Simulation summary

crystal & symmetry & method & remark & highest-frequency Γ mode without LO–TO splitting [cm-1] \\
\hline
ZrPtGe & F$\bar{4}$3m, #216 & SevenNet-l3i5 (machine-learned potential) & without LO-TO splitting & 189 \\
rock-salt TiC & Fm-3m & DFT (r2SCAN) & without LO-TO splitting & 507 \\